Computed values

With DFT (r2SCAN), we obtain for LaInIrO6 (P-31c) an average La Bader charge of 2.29 e, an average In Bader charge of 1.97 e, an average Ir Bader charge of 2.31 e and an average O Bader charge of -1.09 e. Calculations on Pt2HfSn (Cmcm) with DFT (r2SCAN) yield a CIELAB lightness L* of 77, an a* value of -1, a yellowness (b*) of 2 and a C* of 3. Calculations on MnFeRhSi (F-43m) with DFT (r2SCAN) (remark: metallic, and in good metals electrons carry most of the heat) yield a bulk modulus divided by modulus of rigidity of 1.99, a longitudinal wave speed c_L of 6.10 km/s, a shear wave velocity of 3.34 km/s, an average speed of sound of 3.73 km/s, a T_Debye of 482 K and a minimum lattice thermal conductivity of 1.3 W/mK. With DFT (r2SCAN), we obtain for LaCu3Se3 (P-31m) an E above hull of 36 meV per atom, a cohesive energy (E_coh) of 4.23 eV atom⁻¹ and a crystal density of 6.34 g/cc. Calculations on Rb4CdSi2O7 (P-1) with hybrid DFT (HSE06) yield a calculated minimum direct band gap of 4.03 eV and a calculated E_g (with SOC) of 3.89 eV. Calculations on Ca2Pt6Si3 (P-62m) with DFT (r2SCAN) yield a g(E_F) of 0.33 per eV per atom. Calculations on Ca2CuIn3 (Pmm2) with DFT (r2SCAN) yield a minimum copper–indium bond distance d_min of 2.66 Å, a shortest In–In distance of 2.88 Å, a minimum calcium–indium bond distance d_min of 3.16 Å and a minimum calcium–copper bond distance d_min of 3.18 Å. Calculations on SbCl3 (Pnma) with r2SCAN+rVV10 yield an energy offset between the first and second valence bands of 0.00 eV. With DFT (r2SCAN), we obtain for Yb4Ni6Al23 (C2/m) a g(E_F) of 0.31 per eV per atom. Calculations on SrPt2SnSb (P21/m) with DFT (r2SCAN) yield a CIELAB lightness L* of 79, an a* value of -2, a yellowness (b*) of 18 and a C* of 18. Calculations on Mg30AlVO32 (P4/mmm) with r2SCAN+U yield a formation enthalpy of -3.0 eV atom⁻¹. With DFT (r2SCAN), we obtain for Sc5PdZn4 (P4/mmm) a stiffness matrix element C11 of 130 GPa, a stiffness matrix element C12 of 68.9 GPa, a stiffness matrix element C13 of 68.1 GPa, a stiffness matrix element C33 of 125 GPa, a stiffness matrix element C44 of 65.7 GPa and a stiffness matrix element C66 of 69.5 GPa. With DFT (r2SCAN), we obtain for PtZn2 (Immm) a 5d-projected electron count per Pt site in the occupied bands of 9.3, a mean energy of the filled platinum 5d states measured from the Fermi level of -3.69 eV, a 3d-projected electron count per Zn site in the occupied bands of 10 and a mean energy of the filled zinc 3d states measured from the Fermi level of -7.77 eV. With DFT (r2SCAN), we obtain for Cd4Al6O12S (I-43m) an electric field gradient V_zz at Cd of -3.84 ×10²¹ V/m², a η_Q(Cd) of 0.00, an electric field gradient V_zz at Al of 0.35 ×10²¹ V/m², a η_Q(Al) of 0.00, a magnitude of C_Q(Al) of 1.25 MHz and a highest NQR transition frequency for Al of 0.374 MHz. Calculations on Ba8NSe3S3 (R-3m) with r2SCAN+rVV10 yield a K_0 of 40 GPa. With DFT (r2SCAN), we obtain for Cr3Rh3Ir2 (Immm) a minimum chromium–iridium bond distance d_min of 2.64 Å and a minimum chromium–rhodium bond distance d_min of 2.68 Å.